a-In–Ga–Zn–O with cation ratio In:Ga:Zn = 5:1:3, O atom (bonded to 2 In and 2 Zn; 3.30 Å from the defect) at interstitial H (charge -1; as H on metal; nearest metals Zn at 1.7 Å, In at 1.9 Å, Zn at 2.6 Å, In at 3.2 Å and In at 3.3 Å)
functional: HSE06 on r²SCAN geometries
remark: such values missed their lab check; a learned potential made the glass; usually not the lowest form at this charge; includes a lasting rearrangement of the glass
¹⁷O quadrupole coupling constant (C_Q): -1.48 MHz

amorphous In-Ga-Zn oxide (In:Ga:Zn = 1:4:1), In atom (neighbours O at 2.10, 2.15, 2.21 and 2.58 Å; nearest metal Ga at 2.98 Å; 3.49 Å from the defect) with the most spin in its sphere at an O vacancy holding one H (charge 0; as H on metal; the missing O was bonded to 3 Ga and 1 Zn; nearest metals Ga at 1.7 Å, Ga at 1.9 Å, Ga at 2.5 Å, Zn at 2.7 Å and Ga at 3.6 Å)
functional: LAK on r²SCAN geometries
remark: a learned potential made the glass; it may ionize in a larger cell; this form is never the stable one in HSE06
s-projected atomic spin population (PAW sphere): 0.204 electrons
np↑ − np↓ within the atomic PAW sphere: 0.067 electrons
d-projected spin population within the atomic PAW sphere: 0.002 electrons

Ge dangling bond (backed by two O and one Ge) with added OH near the interface of GeO2 on Ge(001) (model 2), 1.2 Å into the amorphous GeO2 from interface 1
functional: r²SCAN
remark: one site in one model; this method missed its lab check
r(O-H) at charge 0: 0.971 angstrom
O-H stretch harmonic vibrational frequency in the 0 charge state: 3677 cm⁻¹
anharmonic O-H stretch wavenumber, charge state 0: 3491 cm⁻¹
harmonic O-D stretch wavenumber at charge state 0: 2677 cm⁻¹
anharmonic O-D stretch wavenumber at charge state 0: 2578 cm⁻¹

P_1 on clean AlN(101̄0)
functional: GGA-PBEsol
remark: the same calculation in r2SCAN+rVV10 missed its lab check on barriers
minimum activation energy for surface diffusion by hopping: 1.070 eV
surface migration energy by the hopping mechanism, second easiest direction: 2.290 eV

single Pb atom on free-standing graphene with a six-atom vacancy (one ring removed) whose 6 edge atoms are each terminated by one F
functional: RPBE on r²SCAN+rVV10 geometries
remark: the same calculation in r2SCAN+rVV10 missed its lab check; a lower state that displaces an atom of the sheet isn't counted
E_sheet + E_free atom − E_sheet+atom at the most stable site: 0.01 eV
energy change from an adatom on the pristine sheet to the most stable site: -0.04 eV

4H-carborundum [P6₃mc, no. 186], Sc_Si–Cᵢ pair, 4H polytype, charge -2, spin 1/2, on the quasi-cubic site of Si, about Cs symmetry, nucleus: Sc with 5 C at 2.09 to 2.17 Å, part of the defect, 2.09 Å from the atom with the most spin
functional: DD-PBE0 on HSE06 geometries
remark: not checked against measurements; the sign means little, as η is near 1
⁴⁵Sc quadrupolar coupling constant CQ: 22.3 MHz

H_i defect in amorphous In-W-Zn oxide, cation ratio In:W:Zn = 3:1:2, charge -1, as a hydroxyl whose O is bonded to Zn at 1.97 Å, In at 2.15 Å, with the next O 2.02 Å from H
functional: r²SCAN
remark: a learned potential made the glass; this method's wavenumbers just missed their lab check
harmonic vibrational frequency of the O-H stretch: 3503 cm⁻¹
O-H bond length: 0.978 angstrom
Bader charge on H: 0.60 e

amorphous-phase ZrSiO₄, reaction Si-O + NH3 → Si-NH2 + H-O of one molecule with one Si-O bond, at one 1.64 Å bond picked for a low transition state, with the attacked Si bonded to 4 O, and the leaving O to 1 Si and 2 Zr at angles of 100° and 137° to the bond
functional: PBE0-D3(BJ) on r²SCAN+rVV10 geometries
remark: barely checked against measurements; a learned potential made the glass; other bonds change too; probably about 0.2 eV too low, to judge by coupled cluster on molecules; the search is unsure in glasses with a metal
TS energy (relative to the isolated molecule and bare glass): 0.23 eV

bare Rh(111), band of the Mo-F stretch of F bonded to Mo and Rh (the higher in wavenumber of 2 such; one mode per cell) at the reacting site after the step MoF6 → MoF5* + F*, 1.0 nm² cell
functional: rev-vdW-DF2
remark: the product may have lower forms
d_avg of the bonds involved in the stretching mode: 1.946 angstrom

silver in place of an tantalum atom in amorphous Ta₅₀N₃₂O₁₈, mean over sites
functional: RPBE on r²SCAN geometries
remark: not checked against measurements; a learned potential made the glass; some hops differ from the host atom's; only 2 sites gave a value; sites were chosen for an easy hop of the host's atom
dopant–vacancy pair binding energy, adjacent Ta vacancy, positive if attractive: -0.06 eV

Pt at the Ru(0001)/TiN(111) coincidence interface with Ti-terminated TiN, one solute atom per 1.01 nm², matched at 16:13 surface cells, rotated by 13.9°, TiN strained by 0.3% and 0.3%
functional: RPBE
remark: not checked against measurements; an idealized interface, with no sites tried inside the TiN
segregation energy at the most stable site, relative to a substitutional site in bulk Ru (negative = favorable segregation): -0.63 eV

amorphous In-Ga-Zn oxide (In:Ga:Zn = 2:3:1), In atom (bonded to 4 O; 2.88 Å from the defect) at interstitial H (charge -1; as H on metal; nearest metals Ga at 1.5 Å, Ga at 2.5 Å, Ga at 2.7 Å, In at 2.9 Å and In at 3.2 Å)
functional: r²SCAN
remark: not checked against measurements; a learned potential made the glass; usually not the lowest form at this charge; without the cell's charged background, about 0.2 eV higher per unit of positive charge; with the core hole its sign may differ
In 1s XPS binding energy shift (initial-state approximation) referenced to the mean of all In sites in the defect-free film: 0.19 eV
In 1s binding energy shift in the initial-state approximation, relative to the same atom without the defect: 0.10 eV

a-In-Ga-O (cation ratio In:Ga = 2:1), In atom (bonded to 6 O; 3.31 Å from the defect) at an O vacancy holding one H (charge +1; as H on metal; the missing O was bonded to 1 In and 2 Ga; nearest metals Ga at 1.8 Å, Ga at 2.0 Å, In at 2.6 Å, In at 3.3 Å and In at 3.3 Å)
functional: LAK on r²SCAN geometries
remark: such values missed their lab check, which had only other elements; a learned potential made the glass
¹¹⁵In NMR quadrupolar coupling parameter C_Q: 116 MHz

WBr₅ adsorbed on the silicon-terminated (112) face of tetragonal WSi₂ already covered with 6.4 chlorine atoms per square nanometer, 1.24 nm² cell
functional: rev-vdW-DF2
remark: the surface itself rearranges; the layer rearranges into a higher form than its reference, and a lower one may exist; the layer has a lower arrangement that the search missed; may include a further rebuilding of the surface
shortest Br-Si distance (adsorbate Br, surface Si): 2.42 angstrom
maximum W–Br bond distance in the adsorbate: 2.74 angstrom

hydroxylated monoclinic HfO₂(1̄11) surface (2.3 terminal OH/nm², 2.3 bridging OH/nm²), C atom (bonded to 2 H, N and C; one of 4 alike) of intact adsorbed SiH2(NEt2)2, coverage 0.57 per nm²
functional: r²SCAN on r²SCAN+rVV10 geometries
ground-state partial charge on C from Bader analysis: 0.35 e
C Bader charge (core-hole state, incl. hole charge): -0.78 e
increase in the adsorbate's Bader electron population with the core hole (an overestimate of the charge transfer): 0.15
initial-state ΔBE(C 1s) range across like atoms (max − min): 0.57 eV

galena (lead monosulfide), point defect Li_Pb
functional: r²SCAN+rVV10 with HSE06 band edges + a hydrogenic model with r²SCAN's band mass
remark: spin-orbit coupling matters here, and is left out; this method missed its lab check
ε(1-/0) − Ev: 0.00 eV
Ec − ε(1-/0): 0.80 eV

the reaction Ir(cyclo[C(CH2)CHCHCHCH])(cod)* → Ir(cod)* + cyclo[C(CH2)CHCHCHCH]* on Ir(100), cod: 1,5-cyclooctadiene
functional: harmonic transition-state theory on optB88-vdW//rev-vdW-DF2
remark: the same calculation in rev-vdW-DF2 missed its lab check on barriers
log₁₀(k_−1/s⁻¹), reverse step, per site with θ = 1 for each reacting adsorbate, T = 300 °C: -0.2

β-gallium sesquioxide, Al_Ga–Mg_Ga pair, in its lowest form at each charge
functional: r²SCAN
remark: not checked against measurements
minimum principal component of the elastic dipole tensor, charge state -1, Fermi level at the valence band maximum (positive for expansion): -0.8 eV
second-largest principal value of the elastic dipole tensor Pij at q = -1 with the Fermi level at the valence band edge (positive sign for expansion): -0.3 eV
highest principal component of the elastic dipole tensor, P_max (charge state -1, Fermi level at the valence band maximum, positive for expansion of the host): 0.1 eV

third transition state in the aqueous cleavage of the Si-C bond of SiF3-CH2NH2 (a cluster model of a low-k film, as made or after a plasma) by OH⁻, 3 further explicit waters, etchant at 1 mol/L, associative path; at this point: Si-C breaks and H transfer
functional: B3LYP-D4/C-PCM
distance between the central Si and the leaving C: 2.762 angstrom
magnitude of the unstable-mode frequency: 244 cm⁻¹

TiF₄* on Al-terminated Al₃Ti(110) precovered with 17.1 Al*/nm², 1.4 nm² cell
functional: RPBE//rev-vdW-DF2
remark: the same calculation in rev-vdW-DF2 missed its lab check on clean surfaces; it binds differently on the clean surface
adsorption energy relative to that on the clean surface (positive = destabilized): 1.31 eV

α-cristobalite SiO₂(101) with a single-silanol density of 4.9 nm⁻², plus 0.6 HF/nm², recoil ejection of SiF from the surface, kick along the outward normal to the group SiF as a whole, which has 3 Si-O bonds to the surface and whose Si lies 3.13 Å below the highest atom, 1.63 nm² cell at 0 K
functional: RPBE on r²SCAN geometries
remark: not checked against measurements
rigid separation energy of neutral SiF from the surface (no atoms relaxed): 14.77 eV

free-standing (101)-cut membrane of rutile-structured GeO₂ (P42/mnm) comprising 6 cationic layers, 2×1 cell, with 2 × (O replaced by NH) on each face per 46 Å² cell
functional: one-shot HSE06 on r²SCAN+rVV10 orbitals and geometries
remark: not checked against measurements; sensitive to the arrangement of H
ionisation energy minus that of the adsorbate-free film (taken from the bulk valence band edge, mean of both sides): -0.43 eV

gallium monophosphide [F4̄3m, no. 216], struck P lattice atom, bonded to 4 Ga, 144-atom cell at 0 K, kicked along [-0.2 -1 -0.57], 29° from pointing at a bonded neighbour, on a line that passes 1.1 Å from the Ga atom 2.1 Å ahead, one trajectory after a recoil of 42.8 eV
functional: r²SCAN molecular dynamics
final number of gallium vacancies (V_Ga): 0.00
final number of phosphorus vacancies (V_P): 1
total number of atoms left in interstitial, off-lattice or antisite positions: 3
number of atoms relocated to another lattice site of their own species: 0.00
final PKA distance d_final from its starting site: 4.2 angstrom

gaseous InCl2(Me-amd), name: dichloro(N,N'-dimethylacetamidinato)indium
functional: G0W0@ωB97X-D3(BJ)//ωB97X-D3(BJ)
remark: not checked against measurements
negative of the energy of occupied level 8 relative to vacuum, counted from the highest, degenerate levels grouped: 14.4 eV
negative of the energy of occupied level 9 relative to vacuum, counted from the highest, degenerate levels grouped: 14.7 eV
negative of the energy of occupied level 10 relative to vacuum, counted from the highest, degenerate levels grouped: 15.0 eV
negative of the energy of occupied level 11 relative to vacuum, counted from the highest, degenerate levels grouped: 15.4 eV
negative of the energy of occupied level 12 relative to vacuum, counted from the highest, degenerate levels grouped: 16.3 eV
negative of the energy of occupied level 13 relative to vacuum, counted from the highest, degenerate levels grouped: 17.0 eV